Relaxed structures from a DFT study of the aqueous cleavage of the Si-Ge bond of SiH2-Ge on an edge of a ten-atom cage cut from silicon and capped with H, as on a (100) face, with Si elsewhere (a cluster model of SiGe) by water; 3 further explicit waters

They can include metastable forms and fragments. Learned potentials proposed many of the starting structures.

The reactants' complex (1 Ge, 24 H, 4 O and 9 Si atoms, singlet), relaxed in B3LYP-D4 in a continuum of water:
38
pbc="F F F"
Si -2.598 2.711 0.795
Si -1.864 1.196 -0.842
Si -2.565 -0.977 -0.294
Si -1.783 -1.591 1.832
Si -2.516 -0.037 3.433
Si -1.745 2.116 2.9
Si 0.602 2.129 2.844
Ge 1.357 0.566 1.193
Si 0.478 1.238 -0.931
Si 0.562 -1.608 1.807
O 1.251 -1.288 -4.507
O 1.051 -2.734 -2.169
O 3.45 -1.683 -1.319
O 3.577 -0.133 -3.586
H -4.087 2.716 0.848
H -2.152 4.087 0.436
H -2.432 1.58 -2.167
H -2.029 -1.933 -1.306
H -4.052 -1.06 -0.334
H -2.301 -2.947 2.18
H -2.018 -0.436 4.78
H -4.005 -0.031 3.483
H -2.232 3.085 3.926
H 1.143 1.759 4.181
H 1.094 3.495 2.513
H 2.905 0.554 1.136
H 0.965 0.339 -2.007
H 0.949 2.618 -1.236
H 1.059 -2.635 0.852
H 1.081 -1.954 3.16
H 1.015 -2.228 -3.018
H 0.56 -0.613 -4.587
H 0.26 -2.464 -1.68
H 2.065 -0.792 -4.242
H 2.555 -2.066 -1.497
H 3.349 -1.162 -0.508
H 3.456 0.799 -3.348
H 3.592 -0.618 -2.723

The products' complex (1 Ge, 24 H, 4 O and 9 Si atoms, singlet), relaxed in B3LYP-D4 in a continuum of water:
38
pbc="F F F"
Si 1.859 3.075 1.263
Si 3.231 1.182 1.467
Si 3.524 0.055 -0.581
Si 1.733 0.045 -2.117
Si 0.343 1.93 -1.948
Si -0.182 2.475 0.27
Si -1.237 0.768 1.49
Ge 0.218 -1.05 2.042
Si 2.226 -0.232 3.042
Si 0.4 -1.901 -2.153
O -4.71 -1.385 -0.383
O -1.081 -1.701 -1.441
O -3.099 -0.183 -2.243
O -2.62 -2.998 0.402
H 1.641 3.663 2.615
H 2.52 4.11 0.42
H 4.583 1.596 1.946
H 3.927 -1.353 -0.299
H 4.674 0.703 -1.275
H 2.381 0.106 -3.464
H -0.891 1.706 -2.751
H 1.047 3.106 -2.534
H -1.086 3.663 0.257
H -2.449 0.291 0.777
H -1.686 1.368 2.779
H -0.53 -2.044 2.962
H 1.921 0.522 4.289
H 3.129 -1.362 3.394
H 0.225 -2.281 -3.585
H 1.047 -3.034 -1.449
H -4.969 -0.796 0.341
H -4.01 -1.971 -0.001
H -1.766 -1.069 -1.805
H 0.646 -1.825 0.782
H -3.75 -0.519 -1.576
H -2.968 0.753 -2.029
H -2.286 -2.835 1.297
H -1.959 -2.578 -0.2

An intermediate (1 Ge, 24 H, 4 O and 9 Si atoms, singlet), relaxed in B3LYP-D4 in a continuum of water:
38
pbc="F F F"
Si -0.234 0.614 -3.949
Si -0.455 1.974 -2.049
Si -1.628 0.723 -0.451
Si -0.545 -1.277 0.144
Si 0.11 -2.5 -1.755
Si 1.121 -1.237 -3.456
Si 3.166 -0.504 -2.579
Ge 2.608 0.38 -0.398
Si 1.647 2.475 -1.138
Si 1.134 -0.962 1.744
O -3.647 -0.827 2.631
O 0.345 -1.585 3.204
O -0.811 2.222 3.476
O -1.575 -0.188 4.058
H -1.578 0.171 -4.422
H 0.378 1.392 -5.066
H -1.266 3.179 -2.405
H -1.856 1.542 0.775
H -2.981 0.368 -0.974
H -1.626 -2.11 0.78
H 1.047 -3.58 -1.325
H -1.108 -3.184 -2.283
H 1.243 -2.094 -4.676
H 4.054 -1.705 -2.487
H 3.83 0.4 -3.572
H 4.035 0.906 0.066
H 1.392 3.4 0.012
H 2.409 3.295 -2.133
H 1.345 0.392 2.302
H 2.309 -1.862 1.689
H -4.022 -0.063 2.164
H -3.347 -1.425 1.925
H -0.792 -0.799 3.728
H 0.114 -2.528 3.196
H -1.247 2.49 2.65
H 0.129 2.152 3.24
H -2.393 -0.415 3.494
H -1.305 0.771 3.84

An intermediate (1 Ge, 24 H, 4 O and 9 Si atoms, singlet), relaxed in B3LYP-D4 in a continuum of water:
38
pbc="F F F"
Si 1.62 0.002 3.556
Si -0.465 -0.561 2.639
Si -0.091 -2.408 1.242
Si 1.657 -2.177 -0.319
Si 3.401 -0.683 0.226
Si 2.968 0.933 1.879
Si 1.863 2.745 0.876
Ge 0.063 1.803 -0.431
Si -1.347 1.268 1.462
Si 0.831 -1.883 -2.496
O -2.899 2.379 -2.456
O -0.08 -0.491 -2.693
O -2.628 -0.156 -2.822
O -3.589 -1.241 -0.698
H 2.268 -1.203 4.152
H 1.445 0.992 4.658
H -1.37 -1.026 3.736
H 0.238 -3.585 2.1
H -1.329 -2.773 0.493
H 2.3 -3.527 -0.409
H 3.839 -0.007 -1.029
H 4.55 -1.527 0.671
H 4.29 1.309 2.47
H 2.878 3.436 0.021
H 1.525 3.731 1.952
H -0.684 3.165 -0.815
H -1.59 2.341 2.48
H -2.727 0.856 1.038
H 1.96 -1.864 -3.466
H -0.064 -3.013 -2.858
H -2.133 2.705 -1.943
H -2.89 2.893 -3.28
H 0.089 0.252 -2.024
H -1.625 -0.347 -2.822
H -3.042 -1.997 -0.424
H -2.734 0.857 -2.703
H -3.013 -0.602 -1.982
H -3.484 -0.592 0.021

A reactant or product on its own (1 Ge, 18 H, 1 O and 9 Si atoms, singlet), relaxed in B3LYP-D4 in a continuum of water:
29
pbc="F F F"
O -3.245 -2.119 0.638
Si -1.602 -2.216 0.908
Si -0.379 -2.21 -1.098
Si -1.091 -0.475 -2.511
Si -0.558 1.63 -1.624
Si -1.689 1.927 0.422
Ge -0.209 1.992 2.306
Si 1.624 0.447 2.279
Si 2.512 0.118 0.122
Si 1.927 -2.001 -0.703
Si 1.766 1.788 -1.349
H -3.582 -1.333 0.178
H -1.416 -3.493 1.638
H -1.153 -1.1 1.781
H -0.63 -3.511 -1.787
H -2.564 -0.57 -2.715
H -0.437 -0.639 -3.84
H -1.016 2.681 -2.58
H -2.443 3.211 0.38
H -2.69 0.838 0.59
H 0.405 3.413 2.336
H -1.019 1.82 3.612
H 2.695 1.004 3.152
H 1.211 -0.859 2.859
H 4.001 0.177 0.214
H 2.375 -3.045 0.262
H 2.644 -2.236 -1.988
H 2.126 3.13 -0.811
H 2.435 1.63 -2.671
